## W5Mo (space group C2/m, no. 12), (110) slab, d_slab = 12.0 Å
hybrid DFT (HSE06) results
remark: doubtful: it includes the strain energy of another functional's geometry
E_surf: 4.20 J m⁻²

## RbSb (space group P212121, no. 19), (001) slab, d_slab = 6.4 Å
SevenNet-l3i5 (machine-learned potential) results
E_surf: 0.07 J m⁻²

## InGa2Sn (space group P4/nmm), (100) surface, 4.9 Å film
DFT (PBEsol) results
E_surf: 0.46 J m⁻²

## Nb4MoGe3 (space group I4/mcm, no. 140), (101) slab, d_slab = 4.5 Å
SevenNet-0 (machine-learned potential) results
E_surf: 1.67 J m⁻²